Calculated properties

When a surface Ru atom (bonded to H, 6 Al and 4 Ru, and to Si of the adsorbate; 0.1 Å above the adsorbate-free surface's top heavy atom; one of 2 alike) beside reacted SiH2(NMe2)2 (split into C4H12N2Si (on Al and Ru) and 2 × H (on Ru)) on bare RuAl(110) (coverage 1.00 per nm²) is calculated with r2SCAN ΔSCF on r2SCAN+rVV10 geometries (remark: its lab check passed, but had no case like this; other products may be lower), the core-level Ru 3d5/2 binding-energy shift (relative to the substrate's own line) is 0.24 eV, the initial-state part of the Ru 3d5/2 shift (relative to the substrate's own line) is 0.16 eV and the final-state (screening) part of the Ru 3d5/2 shift (relative to the substrate's own line) is 0.08 eV.